DFT results

formula & symmetry & system & theory & remark & highest optical phonon frequency at Γ [1/cm] \\
\hline
ordered In$_{2}$S$_{0.5}$Se$_{0.5}$ & C2/m, no. 12 & +2% biaxial strain in the (001) plane, other dimensions held & PET-OMAD-S (machine-learned potential) & without LO-TO splitting & 159 \\